Computed values

MnIrCoPb (F4̄3m, cubic) by TPSS => total magnetic moment per atom 1.3 μB/atom
CdCoF₅ (Immm, orthorhombic) by GGA-PBEsol (remark: doubtful: two programs disagree under PBEsol) => total magnetic moment per atom 0.6 μB/atom
UAuP2 (I4/mmm) by PBEsol+SOC (remark: doubtful) => total magnetic moment per atom 0.0 μB/atom
Mn₃Pd₄In (I4/mmm, tetragonal), at 2 GPa by r²SCAN (remark: not the ground state) => total magnetic moment per atom 1.7 μB/atom